DFT results

Formula & Space group & Case & Functional & Result \\
\hline
Pb3SnSTe3 & R3m & +2% uniaxial strain along [0001] & LDA & lowest zone-center optical phonon frequency (negative if imaginary) 36.13 cm-1 \\
ScTiP & P4/nmm & - & PBEsol & lowest zone-center optical phonon frequency (negative if imaginary) 187.9 cm-1; phonon contribution to the basal-plane electrical resistivity at room temperature 28.67 μΩ·cm; ρ$_c$ (phonon-limited, 300 K) 72.32 μΩ·cm; λ 0.436; mean free path of electrons at room temperature 3.558 nm \\
Pb$_7$ZnTe$_8$ & Pmmm & - & GFN1-xTB (tight binding) & lowest zone-center optical phonon frequency (negative if imaginary) 20.89 cm-1 \\
SrMg2N2 & P-3m1 & -1% biaxial strain in the (0001) plane & PBEsol & lowest zone-center optical phonon frequency (negative if imaginary) 136.8 cm-1; lattice thermal conductivity at room temperature, averaged over x, y and z 10.64 W m-1 K-1; in-plane (⊥ c) lattice thermal conductivity at room temperature 12.20 W m-1 K-1; lattice thermal conductivity parallel to c (300 K) 7.522 W m-1 K-1; direction-averaged lattice contribution to the thermal conductivity at room temperature with every element isotopically pure 10.81 W m-1 K-1 \\